Formula  Functional  Remark  Ead, free-atom reference (negative for exothermic adsorption) [eV]
Cr monomer on Au(100)  GGA-PBEsol  the same calculation in r2SCAN+rVV10 missed its lab check on metal adatoms  -3.208
single In adatom on the diamond(111)–H surface at full termination, one H per top C site  r2SCAN+rVV10  this method missed its lab check on metal adatoms  -0.325
a single Bi adatom on Re(0001)  r2SCAN+rVV10  this method missed its lab check on metal adatoms  -3.855
Ti monomer on Rh(110)  r2SCAN+rVV10  this method missed its lab check on metal adatoms; the adatom is metastable, as it's lower once it enters or rearranges the surface; the slab's magnetism may be an artefact  -6.443